Computed values

1. Sr2OI2 (space group Ibam), Br substituting for I, 1 in 12: MACE-MPA-0+D3(BJ) (machine-learned potential) substitution energy -0.47 eV
2. LaY2In3Te6 (space group No. 12), Bi substitutional on Te (site 2 of 2), 1 in 18: AM05 (remark: doubtful: it includes the strain energy of another functional's geometry) substitution energy 1.42 eV
3. Ag3BiSe4 (space group I-42m), Mg substituting for Ag (site 1 of 2), 1 in 12: GGA-PBEsol substitution energy -2.23 eV
4. Ca3YAl8 (space group No. 156), Si substitutional on Al (site 3 of 4), 1 in 24: HSE06 (remark: doubtful: it includes the strain energy of another functional's geometry) substitution energy 0.06 eV